First-principles data

Formula, Space group, Theory, Remark, "Energy of mixing ΔE_mix (reference states: MgZnSi₂P₄ and MgZnSi₂Sb₄, both in space group I-4) [meV atom⁻¹]"
ZnMgSi₂Sb₃P, P1, rev-vdW-DF2, doubtful: it includes the strain energy of another functional's geometry, 26.52
ZnMgSi₂SbP₃, P1, HISS, doubtful: it includes the strain energy of another functional's geometry, 40.92